First-principles data

GGA-PBEsol gives CsTlClI (P4mm, tetragonal) (remark: doubtful: it includes the strain energy of another functional's geometry) an E_form of -1.5 eV per atom.
GGA-PBEsol gives the (10-10) surface of w-BN (P63mc) (13.2 Å film) a surface energy γ of 2.3 J/m2.
GGA-PBEsol predicts that the Al_Ge defect in Ba2ZnGe2O7 (P-421m, tetragonal) (1 of 4 replaced) has a total spin moment per cell of 0.999 μ_B and a maximum spin magnetic moment on a single atom of 0.157 μ_B.
GGA-PBEsol predicts that W3Mo2 (Fmmm, orthorhombic) has a cell volume per atom of 16 Å³/atom.
SevenNet-l3i5 (machine-learned potential) predicts that TiWAl4 (010) (Amm2, orthorhombic) (7.6 Å thin film) has a surface energy γ of 1.9 J/m2.
PET-OMat-S (machine-learned potential) predicts that a (110) slab of gold (Au) (Fm-3m, cubic) (17.3 Å thin film) has a surface energy γ of 0.8 J/m2. In experiments on Au (Fm-3m), the mean surface energy is 1.39 J/m² (at the melting point).
GGA-PBE gives the V_Nb^0 defect (site 2 of 2) in LaYNb2O8 (C2, monoclinic) (cell size N_atoms = 24) a theoretical largest energy gap near the Fermi level of 2.490 eV and a theoretical occupied-unoccupied gap of 0.660 eV.
GGA-PBE predicts that the Ge_Si^0 defect (site 7 of 7) in Ge3Si7 (Cm, monoclinic) (cell size N_atoms = 30) has a theoretical largest energy gap near the Fermi level of 0.639 eV and a theoretical occupied-unoccupied gap of 0.639 eV. In the lab, Si0.70Ge0.30 (alloy, amorphous) shows an optical gap of 1.5 eV (film, hydrogenated (a-Si1-xGex:H)).
r²SCAN gives the (010) surface of Au2AgSn (Cmcm) (10.2 Å film) a theoretical band gap Eg of 0.0 eV.
HSE03 predicts that the (001) surface of tetragonal scheelite BiVO4 (I41/a) (8.7 Å film) has a theoretical Eg (direct) of 2.912 eV.
PW91 predicts that Zr4CN (Cmmm, orthorhombic) has an average DOS within approximately ±0.2 eV of the Fermi level of 0.635 states/eV per atom.
GGA-PBE gives the P_C defect in niobium gallium carbide MAX phase (1 of 8 replaced) a substitution energy E_sub of 1.5 eV.
MACE-MPA-0 (machine-learned potential) gives InGaAlP3 (010) (Imm2, orthorhombic) (7.9 Å thin film) a surface energy γ of 0.7 J/m2.
r²SCAN predicts that alumina (Al2O3) (R3m, rhombohedral) has a lattice parameter along the a axis of 3.003 Å and a unit cell dimension c of 17.34 Å.
r²SCAN gives the Cl_Se defect (next to 3 Ga) in ScInGa2Se6 (P-3m1, trigonal) (1 of 18 replaced) an average DOS within approximately ±0.4 eV of the Fermi level of 0.337 states/eV per atom.
GGA-PBEsol gives the (11-20) surface of TaCu (R-3m) (8.3 Å film) a surface energy γ of 2.2 J/m2.
GGA-PBE predicts that PdPtTe2 (Pm) has an E_form of -0.3 eV per atom.
GGA-PBEsol gives the V_Si^0 defect (site 5 of 9) in GeSi9 (R3m, rhombohedral) (cell size N_atoms = 40) a mean radial shift ⟨Δr⟩ of the defect's first neighbours (negative if inward) of -0.162 Å and a maximum atomic displacement in the host lattice of 0.524 Å.
WC predicts that Co2NiSi6 (P-3m1) has an average DOS within approximately ±0.4 eV of the Fermi level of 0.228 states/eV per atom.
HSE06@PBE gives RbNa2BO3 (Pmmn) a theoretical largest energy gap near the Fermi level of 4.933 eV and a theoretical occupied-unoccupied gap of 4.933 eV.
GGA-PBEsol gives YCo2Ge2 (100) (I4/mmm, tetragonal) (3.9 Å thin film) an average distance from each atom to its closest neighbor of 2.393 Å, a slab thickness between the outermost nuclei of 2.791 Å and a minimum nearest-neighbour distance of 2.334 Å.
SevenNet-0 (machine-learned potential) gives TiVSi4 (F222, orthorhombic) an E_form of -0.5 eV per atom.
GGA-PBE gives the V_Ti^0 defect (site 1 of 4) in Ti2NbAlC2 (P3m1, trigonal) (vs. pure elements, 48 atoms/cell) an E_f of 5.1 eV.
GGA-PBEsol predicts that Tl2Al2P2SbAs (Pm, monoclinic) has a theoretical band gap Eg of 0.0 eV.
GGA-PBEsol gives the V_Sc^0 defect (site 3 of 3) in Y2Sc5N7 (R-3m, rhombohedral) (cell size N_atoms = 42) a mean radial shift ⟨Δr⟩ of the defect's first neighbours (negative if inward) of 0.167 Å and a maximum atomic displacement in the host lattice of 0.169 Å.
PBE+D3(BJ) predicts that SnPtS2Se2 (C2/m, monoclinic) has a lattice parameter along the a axis of 12.23 Å, a cell length b of 3.733 Å, a unit cell dimension c of 6.417 Å, a density of 6.983 g/cm³, an average distance from each atom to its closest neighbor of 2.470 Å and a β angle of the conventional unit cell of 119.6 degrees.
LDA gives a two-dimensional (2D) nanosheet of MgGeSi2O6 (R3, rhombohedral) (2 ML) an electron band mass of 1.19 m_0.
PET-OMAD-S (machine-learned potential) predicts that NbWGe2Si2 (Cm, monoclinic) has a cell volume per atom of 15 Å³/atom.
GGA-PBE gives the Cd_Sn defect in Ni2AuSn (P4/mmm, tetragonal) (1 of 8 replaced) a substitution energy E_sub of 0.1 eV.
GGA-PBEsol predicts that the Zn_In defect in InGaO3 (R32, rhombohedral) (doped with 12.5% zinc) has a total spin moment per cell of 0.998 μ_B and a maximum spin magnetic moment on a single atom of 0.087 μ_B.
GGA-PBEsol predicts that the V_Mo^0 defect (next to 3 S and 3 Te) in a sheet of Mo4SeS3Te4 (cell size N_atoms = 36) (remark: doubtful: the moment doesn't fit the electron count, so bands are partly filled on this k-mesh) has a total spin moment per cell of 1.396 μ_B and a maximum spin magnetic moment on a single atom of 0.071 μ_B.
LDA predicts that a thin film exposing the (110) face of YPtCd (film thickness ~8 Å) has an average DOS within approximately ±0.2 eV of the Fermi level of 0.647 states/eV per atom.